Simulation summary

MeNH2 adsorbed on amorphous SiO2 with 4.1 OH per nm² (coverage 0.69 per nm², intact) was studied in r2SCAN+rVV10 (remark: this method missed its lab check; one small patch, and a learned potential made the glass; the surface is metastable, as it has a lower form), where its binding energy to the surface (negative if bound) equals -1.00 eV.